{"compound": "Ag₃Zn", "space_group": "I4/mmm", "method": "DFT (LDA)", "density of states within about 0.2 eV of the Fermi level [states/eV per atom]": 0.278, "mean Fermi velocity [10⁵ m/s]": 13.16}
{"compound": "alpha-diplatinum silicide", "method": "rev-vdW-DF2", "density of states within about 0.2 eV of the Fermi level [states/eV per atom]": 0.256, "mean Fermi velocity [10⁵ m/s]": 10.29}